Crystal, Symmetry, Method, Result
Ca2RhNbO6, P2_1/c, HSE, electronic permittivity 5.38; refractive index 2.32; birefringence 0.039; reflectance below the gap 0.158; electronic polarisability 16.6 Å³ per formula unit
KV(SO4)2, C2/m, r²SCAN+U and HSE06, electronic permittivity 2.59; ionic permittivity 4.19; refractive index 1.61; birefringence 0.103; reflectance below the gap 0.055; electronic polarisability 13.7 Å³ per formula unit
AgIn2F7, R-3m, HSE, electronic permittivity 2.50; refractive index 1.58; birefringence 0.003; reflectance below the gap 0.051; electronic polarisability 10.6 Å³ per formula unit
V3Si2O8, Pc, HSE, electronic permittivity 5.51; refractive index 2.35; birefringence 0.642; reflectance below the gap 0.162; electronic polarisability 18.8 Å³ per formula unit
BiInO3, Pna21, HSE, electronic permittivity 5.14; refractive index 2.27; birefringence 0.089; reflectance below the gap 0.150; electronic polarisability 9.79 Å³ per formula unit
Zn5TeSe4, I-4m2, HSE, electronic permittivity 6.34; refractive index 2.52; birefringence 0.007; reflectance below the gap 0.186; electronic polarisability 36.5 Å³ per formula unit
SrCaAs2, P-62m, HSE, electronic permittivity 7.46; refractive index 2.73; birefringence 0.740; reflectance below the gap 0.215; electronic polarisability 18.4 Å³ per formula unit
ferrous sulfite, R-3, r²SCAN+U and HSE06, electronic permittivity 3.28; ionic permittivity 5.20; refractive index 1.81; birefringence 0.011; reflectance below the gap 0.083; electronic polarisability 6.34 Å³ per formula unit